formula  symmetry  system  method  result
Fe4 Si3 Zr1  P4/mmm  -  PBEsol+DMFT  largest lasting moment of a d shell in the paramagnet 0.126 μB; largest instantaneous moment of a d shell 1.614 μB; mass enhancement of the quasiparticles 1.365
Ni2 Si2 Ti1  I4/mmm  under an applied pressure of 10 GPa  PBEsol+DMFT  largest lasting moment of a d shell in the paramagnet 0.149 μB; largest instantaneous moment of a d shell 1.632 μB; mass enhancement of the quasiparticles 1.210
half-Heusler ScPdSb  F-43m  biaxially strained by +1% in the (001) plane  PBEsol+DMFT  largest lasting moment of a d shell in the paramagnet 0.000 μB; largest instantaneous moment of a d shell 0.733 μB
CoNi5Mg2C2  I4/mmm  -  PBEsol+DMFT  largest lasting moment of a d shell in the paramagnet 0.430 μB; largest instantaneous moment of a d shell 1.453 μB; mass enhancement of the quasiparticles 1.433
Ni2Ag3  R-3m  on the lattice of Pt2Ag3  PBEsol+DMFT  largest lasting moment of a d shell in the paramagnet 0.633 μB; largest instantaneous moment of a d shell 1.030 μB; mass enhancement of the quasiparticles 4.635
WRuCoNi  Pmmm  -  PBEsol+DMFT  largest lasting moment of a d shell in the paramagnet 0.416 μB; largest instantaneous moment of a d shell 1.504 μB; mass enhancement of the quasiparticles 1.572
Hg1 Nb2 Rh4 Zn1  Cmmm  -  PBEsol+DMFT  largest lasting moment of a d shell in the paramagnet 0.071 μB; largest instantaneous moment of a d shell 1.716 μB; mass enhancement of the quasiparticles 1.117
Al2 Pd1 V1  P4/mmm  -  PBEsol+DMFT  largest lasting moment of a d shell in the paramagnet 1.225 μB; largest instantaneous moment of a d shell 2.256 μB; mass enhancement of the quasiparticles 2.161
Cl2 F2 Mn1  P2/c  under an applied pressure of 4.5 GPa  PBEsol+DMFT  largest lasting moment of a d shell in the paramagnet 3.014 μB; largest instantaneous moment of a d shell 3.195 μB
Mo1 S1 Te1  R3m  under biaxial strain of +2% in the (0001) plane, other dimensions fixed  PBEsol+DMFT  largest lasting moment of a d shell in the paramagnet 0.069 μB; largest instantaneous moment of a d shell 1.777 μB
V1 W1  Cmme  -  PBEsol+DMFT  largest lasting moment of a d shell in the paramagnet 0.201 μB; largest instantaneous moment of a d shell 1.871 μB; mass enhancement of the quasiparticles 1.194
Si1 V2  I4/mcm  fixed Mo2Si cell  PBEsol+DMFT  largest lasting moment of a d shell in the paramagnet 0.364 μB; largest instantaneous moment of a d shell 1.976 μB; mass enhancement of the quasiparticles 1.414
F6 Hg1 In2 Mn1  Fm-3m  -  PBEsol+DMFT  largest lasting moment of a d shell in the paramagnet 2.985 μB; largest instantaneous moment of a d shell 3.097 μB
Pb2 Rh1  Fm-3m  -  PBEsol+DMFT  largest lasting moment of a d shell in the paramagnet 0.028 μB; largest instantaneous moment of a d shell 1.130 μB; mass enhancement of the quasiparticles 1.062
Al4 La1 Rh1 Si2  P4/mmm  fixed SrRhAl4Si2 cell  PBEsol+DMFT  largest lasting moment of a d shell in the paramagnet 0.000 μB; largest instantaneous moment of a d shell 1.079 μB; mass enhancement of the quasiparticles 1.003
Rh  P63/mmc  -  PBEsol+DMFT  largest lasting moment of a d shell in the paramagnet 0.150 μB; largest instantaneous moment of a d shell 1.330 μB; mass enhancement of the quasiparticles 1.235
Ir1 P1 Ti1  F-43m  under an applied pressure of 2 GPa  PBEsol+DMFT  largest lasting moment of a d shell in the paramagnet 0.000 μB; largest instantaneous moment of a d shell 1.538 μB
Re1 S3 Se1 V1  P3m1  -  PBEsol+DMFT  largest lasting moment of a d shell in the paramagnet 0.428 μB; largest instantaneous moment of a d shell 1.827 μB; mass enhancement of the quasiparticles 1.151
Ba2RuAgC  P4/mmm  -  PBEsol+DMFT  largest lasting moment of a d shell in the paramagnet 0.191 μB; largest instantaneous moment of a d shell 1.428 μB; mass enhancement of the quasiparticles 1.124
delta-MoN  P63mc  -  PBEsol+DMFT  largest lasting moment of a d shell in the paramagnet 0.108 μB; largest instantaneous moment of a d shell 1.651 μB; mass enhancement of the quasiparticles 1.114
Al3 Fe1 Ti1 Zr1  R3m  -  PBEsol+DMFT  largest lasting moment of a d shell in the paramagnet 0.941 μB; largest instantaneous moment of a d shell 1.950 μB; mass enhancement of the quasiparticles 1.509
Cd2 Fe9 Zn1  Cmmm  -  PBEsol+DMFT  largest lasting moment of a d shell in the paramagnet 1.394 μB; largest instantaneous moment of a d shell 2.176 μB; mass enhancement of the quasiparticles 3.022
Mg1 Ni4 Sc1  F-43m  -  PBEsol+DMFT  largest lasting moment of a d shell in the paramagnet 0.098 μB; largest instantaneous moment of a d shell 0.989 μB; mass enhancement of the quasiparticles 1.494
Au1 Pd2 V1  P4/mmm  -  PBEsol+DMFT  largest lasting moment of a d shell in the paramagnet 0.836 μB; largest instantaneous moment of a d shell 2.126 μB; mass enhancement of the quasiparticles 1.544